Computed values

Calculations on S on P's site in Ga3AlP4 [P-43m] (an ordered alloy) with r²SCAN yield a QTAIM charge of the S atom with the defect in the +1 charge state of -1.15 e.